Calculated properties

Rb₂NiWS₄ [Fddd]; r2SCAN+rVV10; W–S nearest-neighbor distance: 2.23 Å; Ni–S nearest-neighbor distance: 2.24 Å; Rb–S nearest-neighbor distance: 3.39 Å
Ca₇Pt₂Ag₂ [Imm2]; DFT (r2SCAN); Ca–Pt nearest-neighbor distance: 2.94 Å; Ca–Ag nearest-neighbor distance: 3.10 Å
Ta2NbZn [P4/mmm]; DFT (r2SCAN); Ta–Zn nearest-neighbor distance: 2.80 Å; Ta–Nb nearest-neighbor distance: 2.82 Å
MnGa₂Se₂S₂ [P1]; DFT (r2SCAN); Ga–S nearest-neighbor distance: 2.29 Å; Ga–Se nearest-neighbor distance: 2.41 Å; Mn–S nearest-neighbor distance: 2.42 Å
PrNiB₄ [I4/mmm]; DFT (r2SCAN); shortest B–B distance: 1.74 Å; Ni–B nearest-neighbor distance: 2.11 Å; Pr–B nearest-neighbor distance: 2.84 Å
C12H14N2O [P21]; r2SCAN+rVV10; H–O nearest-neighbor distance: 0.99 Å; C–H nearest-neighbor distance: 1.08 Å; C–N nearest-neighbor distance: 1.32 Å; shortest C–C distance: 1.37 Å
ordered RbI₀.₈Br₀.₂ [Immm]; r2SCAN+rVV10; Rb–Br nearest-neighbor distance: 3.47 Å; Rb–I nearest-neighbor distance: 3.61 Å
AcIBr2 [Cmcm]; r2SCAN+rVV10; Ac–Br nearest-neighbor distance: 3.17 Å; Ac–I nearest-neighbor distance: 3.42 Å